Computed values

Task: estimate the ωB97X-D3(BJ) result for the transition state of the gas-phase oxidative addition Ru(Me-amd)2(CO) + CH3OH → RuH(Me-amd)2(CH3O)(CO) (singlet path; Me-amd: N,N'-dimethylacetamidinate).
Answer: O-H distance (breaking bond) 1.65 Å, O-H Mayer bond order (breaking bond) 0.14, Ru-O distance (forming bond) 2.10 Å, Ru-O Mayer bond order (forming bond) 0.66, Ru-H distance (forming bond) 1.54 Å and Ru-H Mayer bond order (forming bond) 0.77